Computed values

Q: What does DFT-LDA give for the (110) surface plane of TiVCoAl (space group No. 216) (film thickness 4.2 Å) (remark: doubtful: it includes the strain energy of another functional's geometry)?
A: The surface energy is 2.43 J/m^2.

Task: estimate the mBEEF result for the (110) surface plane of HfFePtAl (space group No. 216) (film thickness 4.4 Å) (remark: doubtful: it includes the strain energy of another functional's geometry).
Answer: surface energy 1.87 J/m^2

Q: What does r²SCAN give for the (100) surface plane of CeCoGe3 (space group No. 107) (film thickness 10.6 Å)?
A: The surface energy is 1.12 J/m^2.

Q: What does HSE give for the (101) surface plane of Sr4Mg5La (space group No. 123) (film thickness 12.0 Å) (remark: doubtful: it includes the strain energy of another functional's geometry)?
A: The surface energy is 0.65 J/m^2.

Task: estimate the r2SCAN+rVV10 result for the (10-10) surface plane of FrMnBr3 (space group No. 194) (film thickness 13.2 Å) (remark: not the ground state; doubtful: it includes the strain energy of another functional's geometry).
Answer: surface energy 0.18 J/m^2

Q: What does HSE give for the (11-20) surface of WMo2Ru3 (space group P-6m2) (4.1 Å film) (remark: doubtful: it includes the strain energy of another functional's geometry)?
A: The surface energy is 2.85 J/m^2.

Task: estimate the SOGGA result for the (101) surface plane of CaMg5La4 (space group No. 123) (film thickness 15.4 Å) (remark: doubtful: it includes the strain energy of another functional's geometry).
Answer: surface energy 0.95 J/m^2

Q: What does PET-MAD-S 1.6 (machine-learned potential) give for the (001) surface plane of calcium fluorotitanate (space group No. 225) (film thickness 4.1 Å)?
A: The surface energy is 0.43 J/m^2.

Task: estimate the PET-OMAD-S (machine-learned potential) result for the (100) surface plane of HfRuPdGa (space group No. 119) (film thickness 6.3 Å).
Answer: surface energy 1.84 J/m^2

Task: estimate the r²SCAN result for the (11-20) surface plane of Li2TiN2 (space group No. 164) (film thickness 9.1 Å).
Answer: surface energy 1.57 J/m^2

Task: estimate the HISS result for the (101) surface plane of Nb4Sn3 (space group No. 139) (film thickness 10.6 Å) (remark: doubtful: it includes the strain energy of another functional's geometry).
Answer: surface energy 1.96 J/m^2

Task: estimate the r²SCAN result for the (110) surface of Ti3RuPd4 (space group P4/mmm) (9.0 Å film).
Answer: surface energy 1.86 J/m^2

Q: What does GGA-PBEsol give for the (10-10) surface plane of Ti6SnSb2 (space group No. 189) (film thickness 6.2 Å)?
A: The surface energy is 1.71 J/m^2.

Q: What does HISS give for the (100) surface plane of In2Al3P2As3 (space group No. 5) (film thickness 18.2 Å) (remark: doubtful: it includes the strain energy of another functional's geometry)?
A: The surface energy is 1.20 J/m^2.

Q: What does HSE give for the (110) surface of NbNi2Al3 (space group P4/mmm) (4.0 Å film) (remark: doubtful: it includes the strain energy of another functional's geometry)?
A: The surface energy is 1.85 J/m^2.

Q: What does r²SCAN give for the (11-20) surface of Mg2Cd2Se3Te (space group R3m) (4.3 Å film)?
A: The surface energy is 0.34 J/m^2.

Q: What does GGA-PBEsol give for the (100) surface plane of WRhPt (space group No. 44) (film thickness 5.5 Å)?
A: The surface energy is 2.88 J/m^2.

Q: What does HSE give for the (010) surface plane of IrRh2In3 (space group No. 65) (film thickness 6.6 Å) (remark: doubtful: it includes the strain energy of another functional's geometry)?
A: The surface energy is 1.42 J/m^2.

Task: estimate the MACE-MPA-0 (machine-learned potential) result for the (110) surface plane of In3NP2 (space group No. 36) (film thickness 11.5 Å).
Answer: surface energy 0.51 J/m^2

Task: estimate the GGA-PBEsol result for the (10-10) surface plane of hafnium(III) nitride (space group No. 194) (film thickness 10.8 Å).
Answer: surface energy 2.41 J/m^2

Task: estimate the GGA-PBEsol result for the (001) surface of CeGaO3 (space group Pnma) (5.4 Å film).
Answer: surface energy 1.12 J/m^2

Q: What does DFT-LDA give for the (110) surface plane of VMn2Ga (space group No. 225) (film thickness 8.1 Å) (remark: doubtful: it includes the strain energy of another functional's geometry)?
A: The surface energy is 2.50 J/m^2.

Task: estimate the GGA-PBEsol result for the (001) surface plane of Ta5NbMo6 (space group No. 71) (film thickness 6.8 Å).
Answer: surface energy 3.10 J/m^2

Q: What does MACE-MPA-0 (machine-learned potential) give for the (11-20) surface plane of PdPt2NiGe2 (space group No. 156) (film thickness 8.0 Å)?
A: The surface energy is 1.26 J/m^2.

Q: What does BEEF-vdW give for the (11-20) surface plane of O3-sodium titanium disulfide (space group No. 166) (film thickness 6.9 Å) (remark: doubtful: it includes the strain energy of another functional's geometry)?
A: The surface energy is 0.59 J/m^2.

Task: estimate the DFT-LDA result for the (110) surface plane of K3BP2 (space group No. 15) (film thickness 6.2 Å) (remark: doubtful: it includes the strain energy of another functional's geometry).
Answer: surface energy 0.31 J/m^2

Q: What does r²SCAN give for the (110) surface plane of Ta2Ru3IrAl2 (space group No. 99) (film thickness 10.8 Å)?
A: The surface energy is 2.16 J/m^2.

Task: estimate the r²SCAN result for the (10-10) surface plane of Mg5In (space group No. 155) (film thickness 7.9 Å).
Answer: surface energy 0.74 J/m^2

Q: What does MACE-MPA-0 (machine-learned potential) give for the (110) surface of Ir4Rh5Ni (space group P4/mmm) (5.7 Å film)?
A: The surface energy is 2.51 J/m^2.

Task: estimate the DFT-LDA result for the (010) surface plane of InGa2BAs4 (space group No. 8) (film thickness 7.8 Å) (remark: doubtful: it includes the strain energy of another functional's geometry).
Answer: surface energy 0.64 J/m^2

Task: estimate the r²SCAN result for the (110) surface plane of Pd4NiIn5 (space group No. 123) (film thickness 9.0 Å).
Answer: surface energy 0.89 J/m^2

Q: What does DFT-LDA give for the (0001) surface plane of Pd3Cu (space group No. 194) (film thickness 8.9 Å) (remark: doubtful: it includes the strain energy of another functional's geometry)?
A: The surface energy is 1.80 J/m^2.